In<sub>2</sub>AlPSb<sub>2</sub> in Cm by HSE06 hybrid DFT => calculated bandgap 1.12 eV
L11 PtCu, N<sub>i</sub> (q = 0), 32 atoms/cell by DFT (PBE) => maximum change in position of a host atom 0.138 angstrom
4H-Ag(0001) surface, d<sub>slab</sub> = 7.0 Å by PBE+D2 => workfunction 4.59 eV [measured: Ag (fcc, Fm-3m): work function 4.3 eV]
L11 CuNi in R-3m by r2SCAN meta-GGA => avg. Fermi velocity v<sub>F</sub> 3.703 10⁵ m/s
In<sub>4</sub>P<sub>3</sub>Sb in I-42m by DFT (PBEsol) => a-axis length 6.035 angstrom, unit cell dimension c 12.03 angstrom
InAlAsSb in P3m1, V<sub>As</sub> (q = 0), 36-atom cell, μ<sub>i</sub> = μ<sub>i</sub>(pure element) by DFT (PBEsol) (remark: doubtful: it includes the strain energy of another functional's geometry) => formation energy 1.75 eV
Ga<sub>2</sub>AlP<sub>2</sub>As in P3m1 by PET-OMat-S (machine-learned potential) => formation enthalpy -0.44 eV per atom
Li<sub>4</sub>ICl<sub>3</sub> in Pm-3m by DFT (PBE) => formation enthalpy -1.64 eV per atom
Pt<sub>2</sub>Y in Fd-3m, N<sub>i</sub> (q = 0), supercell size: 24 atoms, chemical potential limit: Y-rich by DFT-LDA => formation energy 0.67 eV
delafossite YCuO<sub>2</sub>(11-20) surface in R-3m, d<sub>slab</sub> = 3.5 Å by MACE-MPA-0 (machine-learned potential) => surface energy σ 0.75 J m⁻²
WMoTe<sub>4</sub> in Pmn2<sub>1</sub>, nanosheet, layer count 2 by r2SCAN+D3(BJ) => mean nearest-neighbor separation 2.738 angstrom, thickness t measured between outermost atomic centres 11.26 angstrom, average spacing between adjacent layers 7.135 angstrom
MgIr<sub>2</sub>O<sub>4</sub> in Fd-3m, V<sub>O</sub> (q = 0), 28-atom cell, μ<sub>i</sub> = μ<sub>i</sub>(pure element) by DFT (PBEsol) => formation energy 2.70 eV
Pb<sub>6</sub>SnSe<sub>7</sub> in I4/mmm, V<sub>Pb</sub> (q = 0) (site 2 of 3), 28-atom cell, μ<sub>i</sub> = μ<sub>i</sub>(pure element) by r2SCAN meta-GGA (remark: doubtful: it includes the strain energy of another functional's geometry) => formation energy 2.60 eV
GaAlAs<sub>2</sub>(11-20) surface in P3m1, d<sub>slab</sub> = 12.0 Å by r2SCAN meta-GGA => mean nearest-neighbor separation 2.429 angstrom, geometric slab thickness excluding atomic radii 10.41 angstrom, minimum distance between any two atoms 2.394 angstrom
Al<sub>2</sub>TeSe, Hg<sub>Al</sub> (next to 1 Al and 3 Te) in a sheet, 1 in every 18 substituted by DFT (PBE) => a-axis length 3.923 angstrom, thickness t measured between outermost atomic centres 5.353 angstrom, ⟨d<sub>NN</sub>⟩ (dopant site, 4-fold coordination) 2.848 angstrom, change in the in-plane area per atom -1.477 %
Be<sub>2</sub>Li in Fd-3m, Li<sub>Be</sub> (q = 0), supercell size: 48 atoms, chemical potential limit: Be-rich by DFT (PBE) => formation energy 0.52 eV